Calculated properties

HSE06 on r2SCAN geometries predicts that a Ga atom (bonded to 4 O; 3.07 Å from the defect) at an O vacancy (charge 0; the missing O was bonded to 2 Ga and 1 Zn; nearest metals Ga at 1.4 Å, Ga at 1.5 Å, Zn at 2.1 Å, Zn at 3.1 Å and Ga at 3.1 Å) in amorphous oxide of Ga and Zn in the atomic ratio 2:1 (remark: such values missed their lab check; a learned potential made the glass) has a ⁷¹Ga quadrupole coupling constant (C_Q) of -11.7 MHz.

r2SCAN with semicore states predicts that a Ga atom (bonded to 5 O at 1.86 to 2.05 Å) in amorphous oxide of In and Ga in the atomic ratio 1:2 (defect-free, melt-quenched sample 6) (remark: such values missed their lab check; a learned potential made the glass) has a ⁷¹Ga quadrupole coupling constant (C_Q) of 24.2 MHz.

LAK on r2SCAN geometries gives a Ga atom (bonded to 4 O at 1.83 to 1.89 Å) in amorphous multicomponent oxide with In, Ga and Zn cations in a mole ratio of 2:3:1 (defect-free, melt-quenched sample 4) (remark: such values missed their lab check; a learned potential made the glass) a ⁷¹Ga quadrupole coupling constant (C_Q) of 11.7 MHz.

LAK on r2SCAN geometries predicts that a Ga atom (bonded to 4 O at 1.84 to 1.96 Å) in am-Ga$_{2}$O$_{3}$ (defect-free, melt-quenched sample 5) (remark: such values missed their lab check; a learned potential made the glass) has a ⁷¹Ga quadrupole coupling constant (C_Q) of 16.4 MHz.

LAK on r2SCAN geometries predicts that a Ga atom (bonded to 4 O; 3.43 Å from the defect) at an O vacancy with one H 2.7 Å away (charge -1; as H on metal; the missing O was bonded to 1 Ga and 2 Zn; the metals nearest to the vacant site are Ga at 1.4 Å, Zn at 1.8 Å, Ga at 2.9 Å, Zn at 3.4 Å and Ga at 3.7 Å) in underdense amorphous InGaZnO$_{4}$ of density 5.53 g/cm³ (remark: such values missed their lab check; a learned potential made the glass; metals trap two of the electrons, and in HSE06 such forms are almost never as stable as charge +1) has a ⁷¹Ga quadrupole coupling constant (C_Q) of -16.5 MHz.

r²SCAN predicts that a Ga atom (bonded to 4 O; 2.81 Å from the defect) at an O vacancy holding one H (charge -1; as H on metal; the missing O was bonded to 1 Ga and 3 Zn; nearest metals Zn at 1.5 Å, Ga at 1.7 Å, Zn at 2.0 Å, Zn at 2.3 Å and Ga at 3.5 Å) in amorphous multicomponent oxide with In, Ga and Zn cations in a mole ratio of 1:3:6 (remark: such values missed their lab check; a learned potential made the glass; metals trap two of the electrons, and in HSE06 such forms are almost never as stable as charge +1) has a ⁷¹Ga quadrupole coupling constant (C_Q) of 13.2 MHz and an EFG asymmetry parameter η of 0.61.

HSE06 on r2SCAN geometries predicts that a Ga atom (bonded to 4 O; 3.43 Å from the defect) at interstitial H (charge -1; as a hydroxyl; nearest metals Zn at 2.2 Å, Zn at 2.3 Å, Zn at 2.4 Å, Zn at 2.5 Å and Zn at 2.8 Å) in amorphous Ga-Zn oxide (Ga:Zn = 1:1) (remark: such values missed their lab check; a learned potential made the glass; metals trap two of the electrons; includes a lasting rearrangement of the glass) has a ⁷¹Ga quadrupole coupling constant (C_Q) of 20.6 MHz.

LAK on r2SCAN geometries predicts that a Ga atom (with a share of the trapped electrons; neighbours O at 1.88, 1.89 and 1.89 Å; nearest metal In at 2.75 Å; 1.5 Å from the defect) at an O vacancy (charge 0; the missing O was bonded to 2 In and 1 Ga; nearest metals Ga at 1.5 Å, In at 1.6 Å, In at 2.3 Å, In at 3.2 Å and In at 3.5 Å) in amorphous multicomponent oxide with In, Ga and Zn cations in a mole ratio of 10:1:1 (remark: such values missed their lab check; a learned potential made the glass) has a ⁷¹Ga quadrupole coupling constant (C_Q) of -8.0 MHz and an EFG asymmetry parameter η of 0.64.

r²SCAN gives a Ga atom (bonded to 4 O; 2.80 Å from the defect) at an O vacancy (charge 0; the missing O was bonded to 3 Ga; nearest metals Ga at 1.4 Å, Ga at 1.6 Å, Ga at 2.0 Å, Ga at 2.8 Å and Zn at 3.1 Å) in amorphous oxide of Ga and Zn in the atomic ratio 5:1 (remark: such values missed their lab check; a learned potential made the glass) a ⁷¹Ga quadrupole coupling constant (C_Q) of -25.1 MHz and an EFG asymmetry parameter η of 0.33.

HSE06 on r2SCAN geometries predicts that a Ga atom (neighbours O at 1.77, 1.87 and 1.90 Å; H at 1.74 Å; nearest metal Ga at 3.15 Å; 1.74 Å from the defect) at an O vacancy holding one H (charge +1; as H on metal; the missing O was bonded to 1 In and 2 Ga; nearest metals Ga at 1.8 Å, Ga at 1.9 Å, In at 2.4 Å, Ga at 3.2 Å and Ga at 3.5 Å) in amorphous multicomponent oxide with In, Ga and Zn cations in a mole ratio of 1:4:1 (remark: such values missed their lab check; a learned potential made the glass) has a ⁷¹Ga quadrupole coupling constant (C_Q) of -26.3 MHz and an EFG asymmetry parameter η of 0.77.

LAK on r2SCAN geometries gives a Ga atom (bonded to 4 O; 3.69 Å from the defect) at an O vacancy holding two H (charge 0; as two H on metals; the missing O was bonded to 2 In and 2 Zn; nearest metals In at 2.2 Å, In at 2.2 Å, Zn at 2.4 Å, Zn at 3.1 Å and Zn at 3.1 Å) in amorphous In-Ga-Zn oxide (In:Ga:Zn = 2:1:3) (remark: such values missed their lab check; a learned potential made the glass) a ⁷¹Ga quadrupole coupling constant (C_Q) of 8.1 MHz.

r²SCAN gives a Ga atom (neighbours O at 1.82, 1.85 and 1.86 Å; H at 1.56 Å; nearest metal Ga at 3.01 Å; 1.56 Å from the defect) at an O vacancy holding two H (charge +2; as one H on metal and a hydroxyl; the missing O was bonded to 2 In and 2 Ga; nearest metals Ga at 1.8 Å, In at 2.4 Å, Ga at 2.4 Å, In at 2.4 Å and Ga at 3.4 Å) in amorphous oxide of In and Ga in the atomic ratio 3:1 (remark: such values missed their lab check; a learned potential made the glass) a ⁷¹Ga quadrupole coupling constant (C_Q) of 16.8 MHz and an EFG asymmetry parameter η of 0.85.

r²SCAN gives a Ga atom (bonded to 5 O; 3.33 Å from the defect) at an O vacancy holding one H (charge -1; as H on metal; the missing O was bonded to 1 In and 2 Ga; nearest metals Ga at 1.4 Å, Ga at 1.6 Å, In at 2.4 Å, Ga at 2.9 Å and Ga at 3.4 Å) in amorphous oxide of In and Ga in the atomic ratio 1:5 (remark: such values missed their lab check; a learned potential made the glass; metals trap two of the electrons, and in HSE06 such forms are almost never as stable as charge +1) a ⁷¹Ga quadrupole coupling constant (C_Q) of -16.6 MHz and an EFG asymmetry parameter η of 0.41.

LAK on r2SCAN geometries predicts that a Ga atom (bonded to 5 O; 2.41 Å from the defect) at interstitial H (charge +1; as a hydroxyl; nearest metals Ga at 2.4 Å, Ga at 2.4 Å, Ga at 2.4 Å, In at 2.8 Å and In at 2.9 Å) in amorphous oxide of In and Ga in the atomic ratio 2:1 (remark: such values missed their lab check; a learned potential made the glass; the sign means little, as η is near 1) has a ⁷¹Ga quadrupole coupling constant (C_Q) of 11.1 MHz.

HSE06 on r2SCAN geometries predicts that a Ga atom (bonded to 4 O; 2.59 Å from the defect) at interstitial H (charge +1; as a hydroxyl; nearest metals Zn at 2.3 Å, Zn at 2.5 Å, Ga at 2.6 Å, Zn at 2.8 Å and Zn at 2.9 Å) in amorphous oxide of Ga and Zn in the atomic ratio 1:2 (remark: such values missed their lab check; a learned potential made the glass) has a ⁷¹Ga quadrupole coupling constant (C_Q) of 17.7 MHz.

r²SCAN gives a Ga atom (bonded to 4 O; 3.69 Å from the defect) at an O vacancy with one H 2.2 Å away (charge -1; as H on metal; the missing O was bonded to 2 In and 2 Ga; the metals nearest to the vacant site are In at 1.5 Å, Zn at 1.7 Å, In at 2.3 Å, Ga at 2.8 Å and Ga at 3.7 Å) in amorphous multicomponent oxide with In, Ga and Zn cations in a mole ratio of 4:2:3 (remark: such values missed their lab check; a learned potential made the glass; metals trap two of the electrons, and in HSE06 such forms are almost never as stable as charge +1; the sign means little, as η is near 1) a ⁷¹Ga quadrupole coupling constant (C_Q) of -17.8 MHz and an EFG asymmetry parameter η of 0.96.

LAK on r2SCAN geometries gives a Ga atom (bonded to 4 O; 3.81 Å from the defect) at an O vacancy with two H 2.2 and 4.7 Å away (charge +2; as one H on metal and a hydroxyl; the missing O was bonded to 2 In, 1 Ga and 1 Zn; the metals nearest to the vacant site are Zn at 2.0 Å, Ga at 2.1 Å, In at 2.5 Å, In at 2.9 Å and Ga at 3.2 Å) in amorphous multicomponent oxide with In, Ga and Zn cations in a mole ratio of 1:2:1 (remark: such values missed their lab check; a learned potential made the glass) a ⁷¹Ga quadrupole coupling constant (C_Q) of 15.1 MHz.

r²SCAN gives a Ga atom (bonded to 4 O; 2.60 Å from the defect) at interstitial H (charge -1; as a hydroxyl; nearest metals Ga at 2.6 Å, Ga at 2.6 Å, In at 2.6 Å, Ga at 2.6 Å and In at 2.7 Å) in amorphous multicomponent oxide with In, Ga and Zn cations in a mole ratio of 3:2:1 (remark: such values missed their lab check; a learned potential made the glass; it may ionize in a larger cell; metals trap two of the electrons, and in HSE06 such forms are almost never as stable as charge +1) a ⁷¹Ga quadrupole coupling constant (C_Q) of 16.6 MHz and an EFG asymmetry parameter η of 0.32.

HSE06 on r2SCAN geometries predicts that a Ga atom (bonded to 5 O; 3.29 Å from the defect) at an O vacancy with one H 3.3 Å away (charge -1; as H on metal; the missing O was bonded to 3 In and 1 Zn; the metals nearest to the vacant site are In at 1.7 Å, In at 2.1 Å, In at 2.5 Å, In at 2.7 Å and Zn at 3.7 Å) in amorphous In-Ga-Zn oxide (In:Ga:Zn = 3:1:2) (remark: such values missed their lab check; a learned potential made the glass; it may ionize in a larger cell; metals trap two of the electrons, and in HSE06 such forms are almost never as stable as charge +1) has a ⁷¹Ga quadrupole coupling constant (C_Q) of 11.1 MHz.

HSE06 on r2SCAN geometries predicts that a Ga atom (bonded to 4 O; 3.39 Å from the defect) at an O vacancy with one H 3.8 Å away (charge -1; as H on metal; the missing O was bonded to 3 Ga; the metals nearest to the vacant site are Ga at 1.4 Å, In at 2.1 Å, Zn at 2.4 Å, Ga at 3.3 Å and Ga at 3.4 Å) in amorphous In-Ga-Zn oxide (In:Ga:Zn = 1:3:2) (remark: such values missed their lab check; a learned potential made the glass; metals trap two of the electrons, and in HSE06 such forms are almost never as stable as charge +1) has a ⁷¹Ga quadrupole coupling constant (C_Q) of 18.5 MHz.